Computed values

r²SCAN run on monoclinic HfO2 (P21/c), interstitial H next to interstitial N, net spin 0 μB at charge +2 and 1 μB at charge +1, in a metastable form at charge +2 (remark: a lower electronic state was found; one charge is never the lowest (negative U); one vibration describes it poorly; from an extrapolated curve; such barriers missed their lab check, and real ones can be far lower) finished: electron capture barrier E_b (classical, CCD, initial charge state q = +2) = 0.04 eV